Simulation summary

gaseous Rh(CH2CHCH2)2Cl by ωB97X-D3(BJ) -> total dipole moment 5.58 D
TiN (Fm-3m), freestanding 0.45 nm thick membrane with (110) surface orientation, made, 3 atomic layers, 300 K, current along [001] by r2SCAN (remark: not checked against measurements) -> ballistic conductance per unit width 4.90 G₀/nm, Sharvin conductance per unit area 0.845 ×10¹⁵ S/m², area-normalized ballistic conductance relative to bulk 0.751, relative conductivity σ/σ$_{bulk}$ (constant-τ approximation, same τ for both) 0.441
a Si dangling bond (backed by two O and one Si) near the interface of SiO2 on Si(001) (model 2), 0.9 Å into the amorphous SiO2 from interface 1, total charge 0, reaction: Si-H + H′2 → Si-H′ + HH′ by RPBE (remark: one path at one site in one model; the same calculation in HSE06 missed its lab check) -> energy of the initial state with respect to a lone neutral passivated site and a free H$_2$ molecule 0.30 eV, energy of the transition state with respect to a lone neutral passivated site and a free H$_2$ molecule 2.58 eV, E$_{final}$ − [E(isolated neutral passivated site) + E(H$_2$, gas)] 0.10 eV
bixbyite In$_2$O$_3$, indium vacancies, S6-symmetric In site, charge -3, no free-carrier scattering, 1e20 defects/cm³ by PBEsol (partly with r2SCAN force constants) + T-matrix and Boltzmann transport (remark: the same calculation in r2SCAN missed its lab check on dopants that give free carriers; the defect's scattering is probably a little low; a lower structure may have been missed; this charge state may not be the stable one) -> 300 K lattice thermal conductivity with phonon MFPs boundary-limited to 20 nm 2.96 W/(m·K), 300 K lattice thermal conductivity with phonon MFPs boundary-limited to 100 nm 4.41 W/(m·K), 300 K lattice thermal conductivity with phonon MFPs boundary-limited to 1000 nm 6.84 W/(m·K)